Q: What does hybrid DFT (HSE06) give for the nitrogen-calcium pair (N_O–Ca_Hf) in baddeleyite-type HfO2 (charge 0, spin 1/2, on the O site with 3 Hf at a mean 2.08 Å, about C1 symmetry, nucleus: O with 3 Hf at 2.02 to 2.12 Å, 2.61 Å from the atom with the most spin)?
A: The isotropic ¹⁷O hyperfine constant A_iso is -4.38 MHz, the ¹⁷O dipolar hyperfine coupling T (A∥ = a_iso + 2T) is -2.70 MHz, the ¹⁷O quadrupole coupling constant is 0.74 MHz, the EFG asymmetry parameter η is 0.51, the integrated spin magnetization in the atom's Voronoi volume is 0.015 electrons and the l = 0 projected spin population in the atom's PAW sphere is 0.001 electrons.